Computed values

(3 1 0) CaHf₄N₅ surface (space group I4/m, no. 87) / r²SCAN / electron work function: 1.73 eV